Calculated properties

monoclinic HfO₂ (space group P2₁/c), Ir on the Hf site, total magnetic moment 1 μB for q = -2 and 0 μB for q = -3 by r²SCAN (remark: one charge is never the lowest (negative U); such values missed their lab check) => relaxation energy (charge -2, from the geometry of charge -3) 0.83 eV, Huang Rhys factor (charge -2, from the geometry of charge -3) 25, effective phonon energy (charge -2, along the -2/-3 configuration coordinate) 25 meV, relaxation energy (charge -3, from the geometry of charge -2) 0.88 eV, Huang Rhys factor (charge -3, from the geometry of charge -2) 24, effective phonon energy (charge -3, along the -2/-3 configuration coordinate) 29 meV
Al1 Co1 (space group Pm3̄m), freestanding 0.42 nm (100) film, atomic layers: 3, termination: Al on both faces by PBEsol => relaxed interlayer spacing (layers 1 and 2 from the top) 1.391 Å, relaxed interlayer spacing (layers 2 and 3 from the top) 1.391 Å
OH-terminated anatase TiO₂(001) (4.7 terminal OH nm⁻²), O atom (bonded to H and C, and to Ti of the surface) of intact adsorbed iPrOH, areal coverage of 0.78 per square nanometer by HSE06 ΔSCF on r2SCAN+rVV10 geometries (remark: the real surface's full reconstruction is left out) => core-level O 1s binding energy (from the vacuum level of the adsorbate-free surface, calibrated to one measured line) 538.88 eV, core-level O 1s binding-energy shift (relative to the substrate's own line) 3.12 eV
gas-phase reaction [Cd(OMe)2]2 → 2 Cd(OMe)2 by r2SCAN-D4//PBE0-D3(BJ) (remark: not checked against measurements) => dissociation enthalpy at 298 K 142.8 kJ/mol
wurtzite AlN (space group P6₃mc), N self-interstitial next to S on the N site, charge state 0 by r²SCAN (remark: such values missed their lab check, which had only other elements) => initial-state Al 2p binding-energy shift from the perfect crystal (one atom 2.1 Å from the defect's centre, the lower in value of 2 sorts there) 0.09 eV, initial-state Al 2p binding-energy shift from the perfect crystal (one atom 2.1 Å from the defect's centre, the higher in value of 2 sorts there) 0.33 eV, initial-state Al 2p binding-energy shift from the perfect crystal (mean over 2 atoms 2.6 Å from the defect's centre) -0.23 eV, initial-state Al 2p binding-energy shift from the perfect crystal (mean over 2 atoms 3.1 Å from the defect's centre) 0.12 eV, initial-state Al 2p binding-energy shift from the perfect crystal (one atom 3.4 Å from the defect's centre) 0.24 eV, initial-state Al 2p binding-energy shift from the perfect crystal (mean over 2 atoms 4.8 Å from the defect's centre) -0.26 eV
gallium zinc oxide (amorphous, 1 Ga per 2 Zn), O atom (bonded to 3 Ga at 1.87 to 1.94 Å), defect-free, melt-quenched sample 1 by LAK on r2SCAN geometries (remark: such values missed their lab check; a learned potential made the glass) => quadrupole coupling C_Q of ¹⁷O 4.06 MHz
reaction of F⁻ with the Ge(GeH₃)F₂–H cluster model of Ge that breaks the Ge–H bond in water, associative pathway, 3 additional explicit waters, etchant concentration 1 mol/L by LC-ωPBE-D3(BJ)/SMD//B3LYP-D4 (remark: this method missed its lab check; no saddle was found, so a constrained structure stands in for it; in ωB97M-V/SMD it lies below a neighboring minimum, so is no barrier from that side) => Gibbs energy of the first transition state relative to the separated reactants (Ge-F forms, 25 °C) 35.4 kJ/mol
gallium zinc oxide (amorphous, 1 Ga per 1 Zn), Zn atom (neighbours O at 1.89, 1.97 and 2.02 Å; nearest metal Ga at 2.78 Å; 1.72 Å from the defect) at an O vacancy (charge +1; the missing O was bonded to 1 Ga and 2 Zn; nearest metals Zn at 1.7 Å, Ga at 1.9 Å, Zn at 2.1 Å, Ga at 3.1 Å and Ga at 3.4 Å) by HSE06 on r2SCAN geometries (remark: not checked against measurements; a learned potential made the glass; the isotropic part lacks core polarization; this form is never the stable one in HSE06) => isotropic ⁶⁷Zn hyperfine coupling 152 MHz, principal ⁶⁷Zn hyperfine value (smallest in size) 139 MHz, principal ⁶⁷Zn hyperfine value (middle in size) 143 MHz, principal ⁶⁷Zn hyperfine value (largest in size) 174 MHz
gas-phase dissociation BCl(OEt)⁺ → BCl + OEt⁺ (rearranged) by ωB97M-V//ωB97X-D3(BJ) (remark: not checked against measurements) => dissociation energy at 0 K 4.00 eV
a-In–Ga–Zn–O with cation ratio In:Ga:Zn = 3:1:2, H atom (neighbours Zn at 1.65 Å (which has 3 O), Zn at 1.72 Å (3 O); nearest O at 2.82 and 2.86 Å) at an O vacancy holding one H (charge +1; as H on metal; the missing O was bonded to 1 In, 1 Ga and 2 Zn; nearest metals Zn at 2.0 Å, Zn at 2.0 Å, In at 2.5 Å, Ga at 2.9 Å and Ga at 3.2 Å) by HSE06 on r2SCAN geometries (remark: such values missed their lab check, which had only other elements; a learned potential made the glass) => quadrupole coupling C_Q of ²H 0.048 MHz, field-gradient asymmetry η 0.81
homogeneous gas reaction in which BF₃ and BCl₃ swap ligands to yield BClF₂ and BCl₂F by ωB97X-D3(BJ) => reaction entropy at 298 K and 1 bar 18.9 J/(mol K), zero-point contribution to the reaction enthalpy -0.2 kJ/mol
gas-phase reaction ReI3 → ReI2 + I by a collision-limit estimate on CCSD(T)//PBE0-D3(BJ) (remark: not checked against measurements) => log10 of an upper bound on the high-pressure rate constant in s⁻¹ (200 °C) -6.7, log10 of an upper bound on the high-pressure rate constant in s⁻¹ (300 °C) -2.9, log10 of an upper bound on the high-pressure rate constant in s⁻¹ (400 °C) -0.2
the reaction HCOOH* → HCOO* + H* on W(110) by optB88-vdW//rev-vdW-DF2 (remark: not checked against measurements) => reaction energy (each species adsorbed separately) -1.06 eV
Hf1 O4 Zr1 (space group Pc), S on the O site, ordered alloy, ground-state structure in each charge state by HSE06 (remark: its two charges lie on unlike sites or axes; not checked against measurements) => transition level above valence band (0/-1) 5.35 eV, pressure coefficient of the transition level's height above the valence band (0/-1) 15 meV/GPa, pressure coefficient of the transition level's depth below the conduction band (0/-1) -4 meV/GPa
a 3-atom Cu cluster on Si0.5Ge0.5(100)-(2×1), with one H on each dimer atom, unreacted with the surface by rev-vdW-DF2 (remark: the same calculation in r2SCAN+rVV10 missed its lab check; rests on an intact structure that is metastable against reacting with the surface; the flat form isn't level) => energy of the heaped or upright form less the flat-lying form 0.26 eV
bond scission of adsorbed CH₃ that gives CH₂* and H* on rhodium (111) by RPBE//rev-vdW-DF2 (remark: not checked against measurements) => reaction energy (each species adsorbed separately) -0.14 eV